compound	system	functional	remark	ionic polarization from formal charges [μC/cm²]
rutile TiO₂ supercell (8 formula units) containing 1 oxygen vacancy and 2 La substituting for Ti	lowest-energy config. found, fully strained (101) epi film on MoO₂, SG P1, ideal rutile a, b, c axes	r2SCAN+rVV10	not checked against measurements; the rutile cell is probably only metastable; the rutile cell is partly reconstructed; for one orientation of the dopants; the film keeps a shear from its dopants' order; undoped rutile TiO2 comes out much too soft; includes local shifts around the defects	10.9